## trigonal barium tetragermanate (BaGe4O9) in P321, +1.6% (11-20) biaxial strain, out-of-plane dimension fixed
GGA-PBEsol results
half-trace of the in-plane stress tensor (compression negative): 3.345 GPa

## trigonal intermetallic Rh5Co in P-3m1, biaxially strained by -0.5% in the (0001) plane
GGA-PBEsol results
half-trace of the in-plane stress tensor (compression negative): -3.253 GPa